DFT results

shorted ferroelectric capacitor whose RuO2(101) electrodes meet the P4mm PbZr0.5Ti0.5O3(001) film with their O planes, 11 cation planes thick, ending in (Zr,Ti)O2, ordered alloy, rutile RuO2 strained to fit the film, abrupt single-domain model | r²SCAN+rVV10 (remark: not checked against measurements; the electrode is strained by up to 5.5%; an electrode reconstructed) | out-of-plane zero-field polarization of the structure in the film's middle 66.1 μC/cm² | out-of-plane strain in the film's middle (relative to the bulk at the same in-plane lattice) -1.6 %
Al(111)/w-AlN(0001)/Al(111) capacitor in short circuit, 12 cation planes thick, fcc Al strained to fit the film, abrupt single-domain model | r²SCAN+rVV10 (remark: not checked against measurements; an electrode reconstructed) | out-of-plane zero-field polarization of the structure in the film's middle (counted from the layered hexagonal structure) 135.3 μC/cm² | electric displacement field in the film's middle 135.5 μC/cm² | out-of-plane strain in the film's middle (relative to the bulk at the same in-plane lattice) 0.0 %
Pt(111)/w-AlN(0001)/Pt(111) capacitor in short circuit, 8 cation planes thick, fcc Pt strained to fit the film, abrupt single-domain model, with 1/3 N added for each outermost cation at its top interface, polarized away from the top interface | r²SCAN+rVV10 (remark: not checked against measurements; an electrode reconstructed) | out-of-plane zero-field polarization of the structure in the film's middle (counted from the layered hexagonal structure) 137.4 μC/cm² | electric displacement field in the film's middle 139.6 μC/cm² | out-of-plane strain in the film's middle (relative to the bulk at the same in-plane lattice) 0.1 %